* HfPt2O6 (P-31m): PET-OMat-S (machine-learned potential) Hill shear modulus 87.31 GPa, E<sub>Hill</sub> 229.0 GPa, single-crystal elastic constant C11 360.7 GPa, single-crystal elastic constant C12 168.7 GPa, single-crystal elastic constant C13 170.1 GPa, single-crystal elastic constant C33 195.3 GPa
* TiZr<sub>2</sub>V (F-43m): MACE-MPA-0 (machine-learned potential) E<sub>f</sub> 0.19 eV per atom
* CrMo<sub>3</sub>Ru<sub>2</sub> (R-3m): revTPSS (remark: doubtful: it includes the strain energy of another functional's geometry) E<sub>f</sub> 0.32 eV per atom
* ordered GaP<sub>0.6</sub>As<sub>0.4</sub> (Cm), under an applied pressure of 2 GPa: hybrid DFT (HSE06) theoretical E<sub>g</sub> (direct) 2.440 eV [lab value: GaP0.6As0.4 (alloy, F-43m): smallest direct gap 2.16 eV (polycrystal, 1e+17 carriers per cm³, 300 K, electroreflectance)]
* BaCaC4N4S4 (C2): DFT (PBEsol) cell volume per atom 19.0 Å³/atom
* Ba<sub>2</sub>SrH<sub>3</sub>O<sub>3</sub>Br<sub>3</sub> (R3), uniaxial strain ε = -1% along [11-20]: optB88-vdW cell volume per atom 21.5 Å³/atom
* Cd<sub>2</sub>Hg<sub>3</sub>Zn<sub>3</sub>Se<sub>8</sub> (P3m1): DFT (PBEsol) cell volume per atom 26.2 Å³/atom
* molybdenum diphosphide (Cmc2<sub>1</sub>), uniaxial strain ε = -1.5% along [100]: PET-OMat-S (machine-learned potential) strain energy per atom 2.188 meV per atom, σ (uniaxial, tension positive) -3.246 GPa
* Ta<sub>4</sub>CuNiAl<sub>4</sub> (Amm2): DFT (r2SCAN) E<sub>f</sub> -0.29 eV per atom
* Pt<sub>3</sub>Si (I4/mcm): optPBE-vdW E<sub>f</sub> -0.43 eV per atom [lab value: Pt3Si (phase not stated): formation enthalpy -211 kJ/mol (298 K)]
* Ti<sub>4</sub>C<sub>5</sub> (I4/m): TM E<sub>f</sub> -0.08 eV per atom
* dititanium carbide (P4<sub>2</sub>/mnm), lattice parameters set to Zr<sub>2</sub>C values: MVS theoretical band-gap energy 0.00 eV
* LuSc<sub>2</sub>InN (P4/mmm): hybrid DFT (HSE06) (remark: doubtful: it includes the strain energy of another functional's geometry) E<sub>f</sub> -1.16 eV per atom
* MgCdSSe (P3m1), under an applied pressure of 2 GPa: hybrid DFT (HSE06) theoretical E<sub>g</sub> (direct) 2.299 eV
* AlGa<sub>3</sub>PAsSb<sub>2</sub> (Pm): DFT (r2SCAN) mean bond length at the Ga site for 4-fold coordination 2.538 angstrom, mean bond length at the Al site for 4-fold coordination 2.540 angstrom
* MgLaCu<sub>2</sub> (Fm-3m), (111) in-plane biaxial strain of +3.6%, no out-of-plane cell relaxation: DFT (r2SCAN) mean nearest-neighbour distance 2.848 angstrom, smallest first-neighbour distance of magnesium 2.792 angstrom, longest Mg–neighbour distance in the first coordination sphere 3.138 angstrom